Calculated properties

With transition-state theory on optB88-vdW//r2SCAN+rVV10, we obtain for the reaction MoOCl4 → MoOCl3* + Cl* on Cu (100), bare (1.01 nm² cell, gas at 10 Pa) (remark: r2SCAN+rVV10 missed its lab check on sticking probabilities; an upper limit; no saddle was found) a log10 γ (γ = reaction probability per collision) at 250 °C of 0.0. With transition-state theory on optB88-vdW//r2SCAN+rVV10, we obtain for the reaction [C2H5O]* + HfCl4 → Cl* + [C2H5O]HfCl3 at a full inhibitor layer of ethanol (bound by EtOH + OH* → C2H5O* + H2O; 4.1 per nm²) on a-TiO2 (4.1 OH/nm²) (1.46 nm² cell, gas at 10 Pa) (remark: not checked against measurements; a higher saddle may lie on the way; no saddle was found; one patch of a glass that a learned potential made; the products lie above the transition state; with estimated vibrations) a log10 γ (γ = reaction probability per collision) at 250 °C of 0.0. With transition-state theory with Eckart tunneling on ωB97M-V//ωB97X-D3(BJ), we obtain for the vapor-phase ligand metathesis of Co(CH2CHCH2)(CO)3 with SiH2Cl2 giving CoCl(CO)3 and SiH2ClCH2CHCH2 (remark: not checked against measurements; needs a change of spin, so may be far slower) a decadic logarithm of the limiting high-pressure reaction probability per collision for the S = 1 pathway at 100 °C of -19.3, a decadic logarithm of the limiting high-pressure reaction probability per collision for the S = 1 pathway at 200 °C of -16.1, a decadic logarithm of the limiting high-pressure reaction probability per collision for the S = 1 pathway at 300 °C of -14.0 and a decadic logarithm of the limiting high-pressure reaction probability per collision for the S = 1 pathway at 400 °C of -12.5. With transition-state theory with Eckart tunneling on ωB97M-V//ωB97X-D3(BJ), we obtain for the vapor-phase abstraction reaction of RuCl2(CO)3 with hydrogen atoms producing RuCl(CO)3 and HCl (remark: not checked against measurements; in ωB97M-V at 300 °C it's limited by collisions, so only an upper bound; overstated, as the saddle lies below the reactants) a log10 of the fraction of collisions leading to reaction at 100 °C (high-pressure limit) of 0.0, a log10 of the fraction of collisions leading to reaction at 200 °C (high-pressure limit) of 0.0, a log10 of the fraction of collisions leading to reaction at 300 °C (high-pressure limit) of 0.0 and a log10 of the fraction of collisions leading to reaction at 400 °C (high-pressure limit) of 0.0. Calculations on the vapor-phase ligand metathesis of WCl6 with BH3 giving WHCl5 and BH2Cl with transition-state theory with Eckart tunneling on ωB97M-V//ωB97X-D3(BJ) (ωB97X-V for some structures) (remark: not checked against measurements; one step's saddle wasn't found in DFT) yield a log10 of the fraction of collisions leading to reaction at 100 °C (high-pressure limit) of -6.0, a log10 of the fraction of collisions leading to reaction at 200 °C (high-pressure limit) of -5.3, a log10 of the fraction of collisions leading to reaction at 300 °C (high-pressure limit) of -4.9 and a log10 of the fraction of collisions leading to reaction at 400 °C (high-pressure limit) of -4.6. Calculations on the gas-phase protolysis Ir(EtCp)(chd) + N2H4 → Ir(NH2NH)(chd) + EtCpH (EtCpH: 1-ethylcyclopentadiene, chd: 1,3-cyclohexadiene) with transition-state theory with Eckart tunneling on ωB97M-V//ωB97X-D3(BJ) (remark: this method missed its lab check on rates) yield a log10 of the fraction of collisions leading to reaction at 100 °C (high-pressure limit) of -28.4, a log10 of the fraction of collisions leading to reaction at 200 °C (high-pressure limit) of -23.5, a log10 of the fraction of collisions leading to reaction at 300 °C (high-pressure limit) of -20.3 and a log10 of the fraction of collisions leading to reaction at 400 °C (high-pressure limit) of -18.0. Calculations on the reaction Mo(NtBu)2(NMe2)2 → Mo(NtBu)2(NMe2)* + NMe2* (Mo(NtBu)2(NMe2)2 = bis(tert-butylimido)bis(dimethylamido)molybdenum) at a full inhibitor layer of butanal (bound by butanal → C4H7O* + ½ H2; 5.6 per nm²) on bare (100) face of TiN (1.78 nm² cell, gas at 10 Pa) with transition-state theory on rev-vdW-DF2//r2SCAN+rVV10 (remark: not checked against measurements; from a constrained structure, not a true saddle; the inhibitors move aside, over an unknown barrier; with estimated vibrations) yield a log10 γ (γ = reaction probability per collision) at 250 °C of -52.9. Calculations on the gas-phase reaction Al(CH3CH(CH3)O)(CH3)2 + SiH(OSiH3)3 → Al(Si(OSiH3)3)(CH3CH(CH3)O)(CH3) + CH4 (second reactant: a molecular model of a hydride; surface modeled: silica) with transition-state theory with Eckart tunneling on ωB97M-V//ωB97X-D3(BJ) (remark: not checked against measurements; another of the model's groups binds in the highest saddle, which may lie too low) yield a log10 of the fraction of collisions leading to reaction at 100 °C (high-pressure limit) of -26.9, a log10 of the fraction of collisions leading to reaction at 200 °C (high-pressure limit) of -22.8, a log10 of the fraction of collisions leading to reaction at 300 °C (high-pressure limit) of -20.1 and a log10 of the fraction of collisions leading to reaction at 400 °C (high-pressure limit) of -18.2. Calculations on the gas-phase reaction WCl5 + Si(OH)(NH2)3 → W(OSi(NH2)3)Cl4 + HCl (second reactant: a molecular model of a silanol on nitride; surface modeled: silicon nitride) with transition-state theory with Eckart tunneling on ωB97M-V//ωB97X-D3(BJ) (remark: not checked against measurements; overstated, as the saddle lies below the reactants; strong spin-orbit coupling is left out) yield a log10 of the fraction of collisions leading to reaction at 100 °C (high-pressure limit) of -2.2, a log10 of the fraction of collisions leading to reaction at 200 °C (high-pressure limit) of -3.0, a log10 of the fraction of collisions leading to reaction at 300 °C (high-pressure limit) of -3.5 and a log10 of the fraction of collisions leading to reaction at 400 °C (high-pressure limit) of -3.8. Calculations on the reaction MoCl5 → MoCl4* + Cl* at a full inhibitor layer of aniline (bound by aniline → C6H6N* + ½ H2; 2.6 per nm²), less one molecule per cell, on bare Mo(110) (1.54 nm² cell, gas at 10 Pa) with transition-state theory on rev-vdW-DF2//r2SCAN+rVV10 (remark: not checked against measurements; an upper limit; with estimated vibrations) yield a log10 γ (γ = reaction probability per collision) at 400 °C of 0.0. With transition-state theory with Eckart tunneling on ωB97M-V//ωB97X-D3(BJ), we obtain for gas-phase silyl group transfer between In(CH3)3 and SiH2Cl2 producing In(SiHCl2)(CH3)2 and CH4 (remark: not checked against measurements) a log10 of the fraction of collisions leading to reaction at 100 °C (high-pressure limit) of -25.1, a log10 of the fraction of collisions leading to reaction at 200 °C (high-pressure limit) of -21.2, a log10 of the fraction of collisions leading to reaction at 300 °C (high-pressure limit) of -18.5 and a log10 of the fraction of collisions leading to reaction at 400 °C (high-pressure limit) of -16.5. Calculations on the reaction Mo(MeCp)(CO)2(NO) → O* + C8H7MoNO2* (Mo(MeCp)(CO)2(NO) = dicarbonyl(methylcyclopentadienyl)(nitrosyl)molybdenum) at a full inhibitor layer of (dimethylamino)trimethylsilane (bound by SiMe3(NMe2) → SiC5H14N* + ½ H2; 2.0 per nm²), less one molecule per cell, on W (110), bare (1.48 nm² cell, gas at 10 Pa) with transition-state theory on optB88-vdW//r2SCAN+rVV10 (remark: not checked against measurements; an upper limit; with estimated vibrations) yield a log10 γ (γ = reaction probability per collision) at 250 °C of 0.0. With transition-state theory with Eckart tunneling on ωB97M-V//ωB97X-D3(BJ), we obtain for the gas-phase abstraction Rh(cod)Cp + CH3 → Rh(cyclo[CH2CH2CHCHCH2CHCHCH])Cp + CH4 (cod: 1,5-cyclooctadiene) (remark: not checked against measurements) a log10 of the fraction of collisions leading to reaction at 100 °C (high-pressure limit) of -8.4, a log10 of the fraction of collisions leading to reaction at 200 °C (high-pressure limit) of -7.6, a log10 of the fraction of collisions leading to reaction at 300 °C (high-pressure limit) of -7.0 and a log10 of the fraction of collisions leading to reaction at 400 °C (high-pressure limit) of -6.6. Calculations on the gas-phase silylation ZrF4 + Si2H6 → Zr(SiH3)F3 + SiH3F with transition-state theory with Eckart tunneling on ωB97M-V//ωB97X-D3(BJ) (remark: not checked against measurements) yield a log10 of the fraction of collisions leading to reaction at 100 °C (high-pressure limit) of -23.8, a log10 of the fraction of collisions leading to reaction at 200 °C (high-pressure limit) of -19.7, a log10 of the fraction of collisions leading to reaction at 300 °C (high-pressure limit) of -17.0 and a log10 of the fraction of collisions leading to reaction at 400 °C (high-pressure limit) of -15.1. With transition-state theory with Eckart tunneling on ωB97M-V//ωB97X-D3(BJ), we obtain for the gas-phase reaction CH3CH2OH + cyclo[OSiH2OSiH2OSiH2OSiH2] → CH3CH2OSiH2OSiH2OSiH2OSiH2OH (second reactant: a molecular model of a siloxane ring of four Si; surface modeled: silica) (remark: not checked against measurements) a log10 of the fraction of collisions leading to reaction at 100 °C (high-pressure limit) of -18.3, a log10 of the fraction of collisions leading to reaction at 200 °C (high-pressure limit) of -15.7, a log10 of the fraction of collisions leading to reaction at 300 °C (high-pressure limit) of -14.0 and a log10 of the fraction of collisions leading to reaction at 400 °C (high-pressure limit) of -12.8. Calculations on the reaction [C2H3O2]* + Mo(C6H6)2 → [C2H3O2]Mo(C6H6)* + C6H6 at a full inhibitor layer of acetic acid (bound by AcOH + NH2* → C2H3O2* + NH3; 4.3 per nm²), less one molecule per cell, on amorphous Si3N4 with 4.3×10¹⁴ cm⁻² NH2 and 4.3×10¹⁴ cm⁻² NH (1.16 nm² cell, gas at 10 Pa) with transition-state theory on HSE06-D3(BJ)//r2SCAN+rVV10 (remark: not checked against measurements; a structure isn't fully relaxed; from a constrained structure, not a true saddle; its edge-sharing tetrahedra may be unusually reactive; one patch of a glass that a learned potential made; the slab has a lower form; the true top may be higher; with estimated vibrations) yield a log10 γ (γ = reaction probability per collision) at 250 °C of -4.2.